First-principles data

Y6MgSe8 [#225] | r2SCAN+rVV10 | plasma frequency: 4.49 eV | rms Fermi velocity: 8.76 ×10⁵ m/s | resistivity times mean free path: 21.7 ×10⁻¹⁶ Ω m²
NiCuZn2 [#65] | r2SCAN | plasma frequency: 7.23 eV | rms Fermi velocity: 7.42 ×10⁵ m/s | resistivity times mean free path: 7.82 ×10⁻¹⁶ Ω m² | lowest plasma frequency: 5.66 eV | highest plasma frequency: 8.37 eV | resistivity times mean free path along best axis: 6.50 ×10⁻¹⁶ Ω m²